Calculated properties

Ag3Sb in Pmm2, -0.5% biaxial strain in the (001) plane by DFT (PBEsol) -> electronic DOS in a window of about ±0.2 eV centered on the Fermi energy 0.276 states/eV per atom, mean in-plane stress (negative in compression) -0.624 GPa
Ni6Si2Ge in P-6, at 10 GPa by DFT (PBE) -> electronic DOS in a window of about ±0.2 eV centered on the Fermi energy 0.321 states/eV per atom
In3Sn in No. 139 by DFT (PBEsol) -> electronic DOS in a window of about ±0.2 eV centered on the Fermi energy 0.426 states/eV per atom, mean carrier speed at the Fermi energy 11.99 10⁵ m/s
Cr3Si-type V3Ni by DFT (PBEsol) -> electronic DOS in a window of about ±0.2 eV centered on the Fermi energy 1.342 states/eV per atom
D023-ZrGa3 by DFT (PBEsol) -> electronic DOS in a window of about ±0.2 eV centered on the Fermi energy 0.234 states/eV per atom
TaVO4 in Cmmm by DFT (PBEsol) -> electronic DOS in a window of about ±0.2 eV centered on the Fermi energy 0.551 states/eV per atom, spin polarization near EF 88.32 %, maximum site-projected spin moment 1.672 Bohr magnetons
W3Ge2Si4 in No. 42, (010)-plane biaxial strain: +0.8% by r2SCAN meta-GGA (remark: doubtful) -> electronic DOS in a window of about ±0.2 eV centered on the Fermi energy 0.095 states/eV per atom
Nb4ZrN5 in No. 166 by r2SCAN meta-GGA -> electronic DOS in a window of about ±0.2 eV centered on the Fermi energy 0.450 states/eV per atom
Au4SnSb in No. 146, P = 8 GPa by r2SCAN meta-GGA -> electronic DOS in a window of about ±0.2 eV centered on the Fermi energy 0.315 states/eV per atom
TaNbP2 in No. 25, uniaxially strained by +1% along [010] by DFT (PBE) (remark: doubtful) -> electronic DOS in a window of about ±0.2 eV centered on the Fermi energy 0.100 states/eV per atom
CrS2 in I-42d by rev-vdW-DF2 -> electronic DOS in a window of about ±0.2 eV centered on the Fermi energy 0.472 states/eV per atom, spin polarization near EF 78.33 %, maximum site-projected spin moment 2.044 Bohr magnetons
WNbP2Br2 in P-6m2, +1.6% biaxial strain in the (0001) plane, other dimensions held by rev-vdW-DF2 -> electronic DOS in a window of about ±0.2 eV centered on the Fermi energy 0.740 states/eV per atom, strain energy per atom 4.369 meV/atom, mean in-plane stress (negative in compression) 2.237 GPa
CaIn2Al2 in Imm2, on the lattice of BaIn2Al2 by DFT (PBEsol) -> electronic DOS in a window of about ±0.2 eV centered on the Fermi energy 0.297 states/eV per atom
Ag in No. 12, (001)-plane biaxial strain: +1.2% by rVV10 -> electronic DOS in a window of about ±0.2 eV centered on the Fermi energy 0.279 states/eV per atom, mean carrier speed at the Fermi energy 13.83 10⁵ m/s, strain energy per atom 1.192 meV/atom, mean in-plane stress (negative in compression) 0.683 GPa
AlAg in No. 65, using the IrAg cell parameters by r²SCAN+rVV10 -> electronic DOS in a window of about ±0.2 eV centered on the Fermi energy 0.283 states/eV per atom, mean carrier speed at the Fermi energy 10.93 10⁵ m/s
LiTi3S6 in P-3m1, +3% biaxial strain in the (0001) plane, other dimensions held by vdW-DF-cx -> electronic DOS in a window of about ±0.2 eV centered on the Fermi energy 0.441 states/eV per atom
Si5C3Ge2 in No. 8, uniaxially strained by +3.6% along [001] by PBE+D3 -> electronic DOS in a window of about ±0.2 eV centered on the Fermi energy 0.228 states/eV per atom
Hf2CP in No. 166 by DFT (PBE) -> electronic DOS in a window of about ±0.2 eV centered on the Fermi energy 0.300 states/eV per atom, mean carrier speed at the Fermi energy 6.910 10⁵ m/s
Mg2HfZrSi2 in No. 164 by LAK -> electronic DOS in a window of about ±0.2 eV centered on the Fermi energy 0.561 states/eV per atom
Li3AuI4 in No. 139 by DFT (PBEsol) -> electronic DOS in a window of about ±0.2 eV centered on the Fermi energy 0.092 states/eV per atom
Si5Ge4Sn in No. 160 by DFT (PBEsol) -> electronic DOS in a window of about ±0.2 eV centered on the Fermi energy 0.098 states/eV per atom
FeIrPt2 in No. 225 by PW91 -> electronic DOS in a window of about ±0.2 eV centered on the Fermi energy 1.231 states/eV per atom, mean carrier speed at the Fermi energy 2.923 10⁵ m/s, spin polarization near EF -5.85 %, maximum site-projected spin moment 3.169 Bohr magnetons
W4TiN5 in I4/m, at 3 GPa by vdW-DF2 -> electronic DOS in a window of about ±0.2 eV centered on the Fermi energy 0.514 states/eV per atom
TaVN2 in No. 123, P = 2.5 GPa by DFT-LDA -> electronic DOS in a window of about ±0.2 eV centered on the Fermi energy 0.728 states/eV per atom, mean carrier speed at the Fermi energy 4.928 10⁵ m/s